Calculated properties

tetragonal Ta3W2Pt5 (P4/mmm), (001) biaxial strain, ε = -1.5% by EAM (force field) (remark: doubtful: it relaxed to a cell whose proportions differ from the given one's by over 8%) -> total energy per atom referenced to zero strain 5.018 meV atom⁻¹, mean in-plane stress (negative in compression) -3.428 GPa
TaMoSeTe3, free-standing 2D crystal by WC (remark: doubtful) -> vacuum work function 5.04 eV
monoclinic ZrWO5 (Pm), (001) biaxial strain, ε = +2% by r²SCAN (remark: doubtful) -> conduction-band effective mass 0.80 mₑ
orthorhombic CoRu (Cmmm), at 6 GPa by MACE-MPA-0 (machine-learned potential) -> V/N 12.7 A^3/atom
orthorhombic Ni5AuZn6 (Pmmm), [100] axis strained uniaxially by +1% by AM05 -> computed Eg 0.00 eV
orthorhombic K3Ca2SbO6 (Fddd) by GGA-PBEsol -> lattice parameter along the a axis 7.193 Å, lattice constant b 9.823 Å, c-axis lattice parameter 20.09 Å, mass density 3.886 g/cm³, average nearest-neighbor distance 2.244 Å, distance from potassium to the closest atom in its first coordination shell 2.602 Å
Mo3CrN4 (P-6m2), -0.8% biaxial strain in the (0001) plane by GGA-PBEsol -> density of states within about 0.2 eV of the Fermi energy 0.502 states/eV per atom, total energy per atom referenced to zero strain 2.700 meV atom⁻¹, mean in-plane stress (negative in compression) -6.193 GPa
tetragonal BaCaSn2O6 (P4/mmm) by r²SCAN -> formation energy per atom -2.43 eV/atom
trigonal FePtNi (P3m1), (11-20) biaxial strain, ε = +1.6% by MACE-MPA-0 (machine-learned potential) -> total energy per atom referenced to zero strain 6.958 meV atom⁻¹, mean in-plane stress (negative in compression) 5.211 GPa
cubic Ba3WS6 (Fm-3m), at 3 GPa by GGA-PBE -> V/N 27.8 A^3/atom
Zr2Sn2SSe7, free-standing 2D crystal, +2.4% in-plane uniaxial strain perpendicular to the shortest lattice vector, other dimensions fixed by GGA-PBEsol -> average nearest-neighbor distance 2.642 Å, vertical distance between the top and bottom atoms 3.205 Å, distance from sulfur to the closest atom in its first coordination shell 2.537 Å, longest S–X distance (X = first-shell neighbor) 2.598 Å
hexagonal PbZnBiCl (P-6m2), (0001) biaxial strain, ε = +2% by DFT-LDA -> density of states within about 0.2 eV of the Fermi energy 0.287 states/eV per atom
Co3Zn2O8 (P63mc) by GGA-PBEsol -> V/N 9.7 A^3/atom
trigonal Mg2Cd4S3Te3 (P3m1) by PET-OMat-S (machine-learned potential) -> softest optical mode frequency at q = 0 (negative if unstable) 19.51 cm^-1
orthorhombic Ba3HfZr2O9 (Cmmm) by GGA-PBEsol -> conduction-band effective mass 0.48 mₑ
K14Mn2O9 (P-3) by PBE+U -> V/N 21.4 A^3/atom